1. amorphous HfO2 with 6.7 OH per nm², reaction O-[C3H9Si]* + GaCl3 → O-GaCl2* + [C3H9Si]Cl at a full inhibitor layer of (dimethylamino)trimethylsilane (bound by SiMe3(NMe2) + H* → SiC3H9* + C2H7N; 2.5 per nm²), 1.19 nm² cell, gas at 10 Pa: transition-state theory on ωB97M-V//r2SCAN+rVV10 (remark: not checked against measurements; one patch of a glass that a learned potential made; with estimated vibrations) log10 of the net rate per site in s⁻¹, ignoring competing reactions (150 °C) -11.3, log10 of the net rate per site in s⁻¹, ignoring competing reactions (250 °C) -6.7, log10 of the net rate per site in s⁻¹, ignoring competing reactions (350 °C) -3.5
2. bare tungsten(110), (tert-butyl)(dimethylamino)dimethylsilane adsorbed, 1.13 nm² supercell: optB88-vdW//r2SCAN+rVV10 (remark: not checked against measurements) molecular adsorption energy (negative if bound) -0.99 eV
3. pristine TiC(100), reaction Ru(dmbd)(CO)3 → C9H9O3Ru* + H* (by C-H scission; Ru(dmbd)(CO)3 = tricarbonyl(2,3-dimethylbutadiene)ruthenium), surface cell area 1.21 nm², p = 10 Pa: transition-state theory on r2SCAN+rVV10 (remark: this method missed its lab check on sticking probabilities; the product can fall back, so it assumes a further step that takes 1 s; with estimated vibrations) log10 of the net rate per site in s⁻¹, ignoring competing reactions (150 °C) -9.3, log10 of the net rate per site in s⁻¹, ignoring competing reactions (250 °C) -7.2, log10 of the net rate per site in s⁻¹, ignoring competing reactions (350 °C) -6.6, log10 of the net rate per site in s⁻¹, ignoring competing reactions (450 °C) -7.7
4. methylated a-SiO2 slab modeling SiOCH, bearing 2.8 Si-CH3 groups and 1.4 OH groups per nm², reaction O-H* + Ir(MeCp)(chd) → O-Ir(MeCp)(chd·H)* (Ir(MeCp)(chd) = (1,3-cyclohexadiene)(methylcyclopentadienyl)iridium) at a full inhibitor layer of (dimethylamino)trimethylsilane (bound by SiMe3(NMe2) + H* → SiC3H9* + C2H7N; 0.7 per nm²), surface cell area 1.45 nm², p = 10 Pa: transition-state theory on rev-vdW-DF2//r2SCAN+rVV10 (remark: not checked against measurements; one patch of a glass that a learned potential made; the slab may have a lower form; with estimated vibrations) log10 of the rate constant of the reaction from the adsorbed state in s⁻¹ (250 °C) -6.8
5. NH2/H-terminated Si(100)-(2×1) (one of each per dimer, all NH2 on the same side of the dimer row), reaction Si-H* + Hf(NEtMe)4 → Si-Hf(NEtMe)3* + HNEtMe (Hf(NEtMe)4 = tetrakis(ethylmethylamido)hafnium), surface cell area 1.18 nm², p = 10 Pa: transition-state theory on optB88-vdW//r2SCAN+rVV10 (remark: r2SCAN+rVV10 missed its lab check on sticking probabilities; a lower path may exist; crowded by its periodic images; with estimated vibrations) log10 of the rate constant of the reaction from the adsorbed state in s⁻¹ (250 °C) 2.7
6. (0001) surface of wurtzite CoO bearing 5.7 bridging OH groups per square nanometre, representing cobalt native oxide, reaction [C2H5O]* + Ru(tmm)(CO)3 → [C2H5O]Ru(tmm)(CO)2* + CO (Ru(tmm)(CO)3 = tricarbonyl(trimethylenemethane)ruthenium) at a full inhibitor layer of ethanol (bound by EtOH + OH* → C2H5O* + H2O; 5.7 per nm²), surface cell area 1.40 nm², p = 10 Pa: transition-state theory on r2SCAN+rVV10 (remark: not checked against measurements; from a constrained structure, not a true saddle; the final products' energy is unknown; with estimated vibrations) log10 of the net rate per site in s⁻¹, ignoring competing reactions (150 °C) -48.7, log10 of the net rate per site in s⁻¹, ignoring competing reactions (250 °C) -39.6, log10 of the net rate per site in s⁻¹, ignoring competing reactions (350 °C) -33.3
7. amorphous Al2O3 surface bearing 7.2 OH groups per nm², reaction O-[C3H9Si]* + InCp → O-In* + [C3H9Si]C5H5 (InCp = (cyclopentadienyl)indium) at a full inhibitor layer of (dimethylamino)trimethylsilane (bound by SiMe3(NMe2) + H* → SiC3H9* + C2H7N; 2.7 per nm²), 1.11 nm² supercell: r2SCAN+rVV10 (remark: an unconfirmed saddle; one patch of a glass that a learned potential made; the slab has a lower form) reacting Si-C distance at the transition state 2.23 Å, reacting In-O distance at the transition state 2.26 Å, reacting Si-O distance at the transition state 1.84 Å, reacting In-C distance at the transition state (shortest of 5) 2.65 Å, reacting In-C distance at the transition state (longest of 5) 3.36 Å
8. bare TiN(100), reaction Ru(cymene)(chd) → Ru(chd)* + cymene* (Ru(cymene)(chd) = (1,3-cyclohexadiene)(p-cymene)ruthenium) at a full inhibitor layer of bis(dimethylamino)dimethylsilane (bound by SiMe2(NMe2)2 → SiC4H12N* + C2H6N*; 1.1 per nm²), 1.78 nm² cell: optB88-vdW//r2SCAN+rVV10 (remark: not checked against measurements; from a constrained structure, not a true saddle; its electronic state is in doubt) transition-state energy (relative to the separated reactants) 4.05 eV, activation barrier (from the adsorbed state) 5.07 eV
9. bare Ru(0001), reaction [C5H14NSi]* + HfCp2Me2 → Me* + [C5H14NSi]Hf(C5H5)2Me* (HfCp2Me2 = bis(cyclopentadienyl)dimethylhafnium) at a full inhibitor layer of (dimethylamino)trimethylsilane (bound by SiMe3(NMe2) → SiC5H14N* + ½ H2; 1.9 per nm²), less one molecule per cell,, 1.57 nm² cell, gas at 10 Pa: transition-state theory on rev-vdW-DF2//r2SCAN+rVV10 (remark: not checked against measurements; from a constrained structure, not a true saddle; with estimated vibrations) log10 of the rate constant of the reaction from the adsorbed state in s⁻¹ (250 °C) -11.0
10. bare Cu(100), reaction Ru(tmm)(CO)3 → C7H5O3Ru* + H* (by C-H scission; Ru(tmm)(CO)3 = tricarbonyl(trimethylenemethane)ruthenium), 1.01 nm² cell, gas at 10 Pa: transition-state theory on optB88-vdW//r2SCAN+rVV10 (remark: r2SCAN+rVV10 missed its lab check on sticking probabilities; the adsorbed molecule has a nearly broken bond) Arrhenius activation energy of the reaction from the adsorbed state (250 °C) 1.66 eV, log10 of the rate constant of the reaction from the adsorbed state in s⁻¹ (250 °C) -3.3
11. bare Co(0001), reaction CoCp2 → C10H9Co* + H* (by C-H scission; CoCp2 = bis(cyclopentadienyl)cobalt) at a full inhibitor layer of butanethiol (bound by BuSH → C4H9S* + ½ H2; 6.1 per nm²), 1.47 nm² cell: r2SCAN+rVV10 (remark: not checked against measurements; a surface atom is drawn up, over an unknown barrier; from a constrained structure, not a true saddle; its electronic state is in doubt) transition-state energy (relative to the separated reactants) 5.23 eV, activation barrier (from the adsorbed state) 5.58 eV, shift of the transition-state energy by the inhibitor (inhibited less uninhibited surface, each at its best site) 6.23 eV
12. β-Si3N4(0001) with 6.0 OH and 6.0 NH per nm², carrying the product of O-H* + Mo(NMe2)4 → O-Mo(NMe2)3* + HNMe2, reaction Mo(NMe2)3* + H2 → MoH(NMe2)2* + HNMe2, 1.50 nm² supercell: ωB97M-V//r2SCAN+rVV10 (remark: not checked against measurements; the precursor's own reaction is doubtful; the slab has a lower form) transition-state energy (relative to the separated reactants) 1.12 eV, reaction energy (from the separated reactants to the adsorbed products) 0.07 eV, reaction energy (from the separated reactants to the separated products) 0.73 eV, desorption energy of the gaseous product 0.66 eV